Calculated properties

Task: estimate the HSE06-D3(BJ)//r²SCAN+rVV10 result for the reaction Cl* + H* → HCl(g) (recombinative desorption; both atoms leave one Ge atom) with both atoms from the first of two neighbouring top atoms that aren't dimerised (GeH-Cl and GeH-H) on Ge(001)-(2×1) with all other surface sites capped by H (surface cell area 2.56 nm²) (remark: not checked against measurements).
Answer: net reaction energy to the desorbed, separated products 1.51 eV, reaction energy to the adsorbed products, before desorption 1.26 eV and desorption energy of the gas-phase product 0.24 eV

Task: estimate the HSE06-D3(BJ)//r²SCAN+rVV10 with a CCSD(T) cluster correction result for the etch step (*Si)GeI3 + H(g) → *Si• + GeHI3(g) (H• breaking the last Ge-Si back bond, from the Ge side) on Si(111) with one H bonded to every outermost Si atom (surface unit cell of 1.15 nm²) (remark: not checked against measurements; its electronic state is in doubt).
Answer: ΔE from separated reactants to adsorbed products, prior to desorption -0.85 eV and desorption energy of the volatile product 0.61 eV

Q: What does r²SCAN+rVV10//rev-vdW-DF2 give for Si–H bond scission in adsorbed SiH on Rh(211) with a Si precoverage of 20.6 × 10^14 cm⁻² (1.07 nm² surface supercell) (remark: not checked against measurements; the surface itself rearranges; the layer rearranges into a lower form than its reference; an adsorbed state may be short-lived; the layer has a lower arrangement that the search missed; the slab's lower magnetic state isn't used)?
A: The reaction energy for separately adsorbed reactants and products is 0.16 eV.

Task: estimate the optB88-vdW//r²SCAN+rVV10 result for the reaction CF3COOH → O2CCF3* + H* (opening one of the surface's Si-O bonds) on OH-terminated amorphous SiO$_{2}$ (4.1 OH nm⁻²) (1.45 nm² surface unit cell) (remark: not checked against measurements; one patch of a glass that a learned potential made; the slab has a lower form).
Answer: reaction energy before product desorption, relative to the separated reactants, with the surface annealed -0.60 eV

Task: estimate the r²SCAN+rVV10 result for the reaction OH* + HCOOH → O2CH* + H2O on OH-terminated amorphous Al$_{2}$O$_{3}$ (7.2 OH nm⁻²) (1.11 nm² surface unit cell) (remark: not checked against measurements; one patch of a glass that a learned potential made; other bonds change too; the slab has a lower form).
Answer: overall reaction energy, separated reactants to separated products -0.17 eV and E$_{des}$ of the gaseous product 1.17 eV

Q: What does r²SCAN+rVV10//rev-vdW-DF2 give for the elementary step MoO$_{2}$(NH$_{3}$)Cl* → MoO$_{2}$(NH$_{2}$)Cl* + H* on β-Mo$_{2}$N(001) (Mo/N termination) (remark: this method puts whole depositions too far uphill)?
A: The reaction energy for separately adsorbed reactants and products is -1.17 eV.

Task: estimate the rev-vdW-DF2//r²SCAN+rVV10 result for the reaction Hf(NEtMe)4 → HfC12H32N4(H)* (in which the surface's O-H bond parts, with what it took from the surface in brackets; Hf(NEtMe)4 = tetrakis(ethylmethylamido)hafnium) at a full inhibitor layer of (dimethylamino)trimethylsilane (bound by SiMe3(NMe2) + H* → SiC3H9* + C2H7N; 2.5 per nm²) on OH-terminated amorphous HfO$_{2}$ (6.7 OH nm⁻²) (1.19 nm² surface unit cell) (remark: not checked against measurements; a product has no bond to the surface, and might desorb; one patch of a glass that a learned potential made).
Answer: ΔE$_{rxn}$ (separated reactants → adsorbed products) -0.38 eV

Task: estimate the rev-vdW-DF2 result for the reaction Mo((CH3)3CN)2(N(CH3)2)* → Mo((CH3)3CN)2* + N(CH3)2* on Si-terminated tetragonal MoSi2(112) (remark: this method puts whole depositions too far uphill).
Answer: reaction energy for separately adsorbed reactants and products -0.67 eV

Q: What does optB88-vdW//rev-vdW-DF2 give for the reaction CH3C(CH2)CH2* → tmm* + H* on Al-terminated RuAl(100) (tmm: trimethylenemethane) (remark: not checked against measurements)?
A: The reaction energy for separately adsorbed reactants and products is -0.15 eV.

Q: What does r²SCAN on r²SCAN+rVV10 geometries give for the reaction Mg-O + H2O → Mg-OH + H-O of one molecule with one Mg-O bond in MgAl$_{2}$O$_{4}$ with an amorphous structure (for one 2.27 Å bond chosen for a low-energy transition state, attacked Mg bonded to 5 O, leaving O bonded to 2 Al and 2 Mg at 86°, 89° and 127° to that bond) (remark: the same calculation in r2SCAN+rVV10 missed its lab check on reaction energies; a learned potential made the glass; other bonds change too; the search is unsure in glasses with a metal)?
A: The reaction energy relative to the gas-phase molecule and the pristine glass (negative = exothermic) is -0.23 eV.

Q: What does rev-vdW-DF2 give for the elementary step TiBr$_{4}$* + SiH$_{3}$* → TiBr$_{3}$* + SiH$_{3}$Br* on Si-terminated C54-TiSi$_{2}$(111) (remark: this method puts whole depositions too far uphill; a pose with a barely broken bond is lower)?
A: The reaction energy for separately adsorbed reactants and products is 0.30 eV.

Q: What does r²SCAN+rVV10 give for the reaction [C2H5O]* + Hf(NMe2)4 → NMe2* + [C2H5O]Hf(NMe2)3 (Hf(NMe2)4 = tetrakis(dimethylamido)hafnium) at a full inhibitor layer of ethanol (bound by EtOH → C2H5O* + ½ H2; 5.9 per nm²) on pristine Mo(110) (1.54 nm² surface unit cell) (remark: not checked against measurements; the separated products may be too high)?
A: The overall reaction energy, separated reactants to separated products is 0.55 eV.

Q: What does rev-vdW-DF2 give for the surface reaction CHNH(a) → CH(a) + NH(a) over Ni-terminated Ni$_{2}$Si(100) (δ phase, axes b < a < c) (remark: not checked against measurements)?
A: The reaction energy for separately adsorbed reactants and products is 0.44 eV.

Q: What does optB88-vdW//rev-vdW-DF2 give for HN(CH$_{3}$)$_{2}$(ads) → CH$_{3}$NHCH$_{2}$(ads) + H(ads) on the Ru(10-11) surface (remark: not checked against measurements)?
A: The reaction energy for separately adsorbed reactants and products is -0.31 eV.

Q: What does rev-vdW-DF2 give for SiClI$_{3}$(a) → SiI$_{3}$(a) + Cl(a) on the Si-terminated (112) face of the tetragonal polymorph of WSi$_{2}$ (remark: not checked against measurements; an adsorbate has partly split)?
A: The reaction energy for separately adsorbed reactants and products is -1.18 eV.

Task: estimate the optB88-vdW//rev-vdW-DF2 result for the reaction AlH2(acac)* → AlH(acac)* + H* on Al/Ni-terminated NiAl(110) (acac: acetylacetonate) (remark: this method puts whole depositions too far uphill).
Answer: reaction energy for separately adsorbed reactants and products -0.14 eV

Q: What does optB88-vdW//rev-vdW-DF2 give for WHBr(ads) → WBr(ads) + H(ads) on the W(110) surface (remark: this method puts whole depositions too far uphill)?
A: The reaction energy for separately adsorbed reactants and products is 0.20 eV.

Q: What does RPBE//r²SCAN+rVV10 give for the reaction SiMe3* → SiMe2* + Me* (further dissociation; following SiMe3(NMe2) → SiMe3* + NMe2*; the grafted Si is bonded to one Pt of the surface) on bare Pt(111) surface (surface cell area 1.07 nm²) (remark: not checked against measurements; its electronic state is in doubt; the initial surface has a lower form)?
A: The reaction energy (negative = exothermic) is 0.32 eV and the energy of reaction to the product, lowest-energy site found is -0.37 eV.

Task: estimate the rev-vdW-DF2 result for the reaction Ni(acac)* + H* → Ni* + Hacac* on Ni(111) (Hacac: acetylacetone (enol), acac: acetylacetonate) (remark: this method puts whole depositions too far uphill).
Answer: reaction energy for separately adsorbed reactants and products 0.83 eV

Task: estimate the r²SCAN+rVV10//rev-vdW-DF2 result for the breakup of surface-bound HfNI into an adsorbed HfN fragment and one iodine adatom on the hafnium/nitrogen-terminated (100) face of HfN (remark: this method puts whole depositions too far uphill; the program warned about an electronic state).
Answer: reaction energy for separately adsorbed reactants and products 0.35 eV

Q: What does RPBE//rev-vdW-DF2 give for the reaction CH4* → CH3* + H* on Ru/Si-terminated CsCl-type RuSi(110) (remark: not checked against measurements)?
A: The reaction energy for separately adsorbed reactants and products is 0.87 eV.

Q: What does RPBE//rev-vdW-DF2 give for the reaction N2* → 2 N* on Si-terminated IrSi(011) (axes b < a < c) (remark: not checked against measurements)?
A: The reaction energy for separately adsorbed reactants and products is 2.19 eV.

Task: estimate the r²SCAN+rVV10 result for the etch step *IrCl2 + *Cl → IrCl3(g) (the Ir is an adatom, and takes Cl from the terrace) on Ir(111) with 3.9×10¹⁴ cm⁻² Cl adsorbed on the terrace (surface unit cell of 1.02 nm²) (remark: not checked against measurements; the open-shell product is less sure).
Answer: energy change of reaction through to fully separated products 4.54 eV and desorption energy of the volatile product 4.64 eV

Q: What does RPBE//r²SCAN+rVV10 give for the etch step (*Ge)2(*SiF)GeF → the surface without it + GeF2(g) (GeF2 leaving, with its neighbour's F) on Si$_{0.5}$Ge$_{0.5}$(100) 2×1 with a single F bonded to each dimer atom (surface unit cell of 1.22 nm²) (remark: not checked against measurements; for the first to leave a perfect terrace; one random arrangement of the alloy)?
A: The reaction energy to the adsorbed products, before desorption is 3.01 eV.